First-principles data

Q: What does r2SCAN+rVV10 give for Ga substituting for Pb in SrCaPb (Pnma) (1 in 8) (remark: doubtful: it includes the strain energy of another functional's geometry)?
A: The substitution energy is 1.4 eV.

Q: What does PBEsol+U give for orthorhombic U₂O₂Cl₅ (Cmmm, orthorhombic)?
A: The largest spin moment on one atom is 1.578 μB.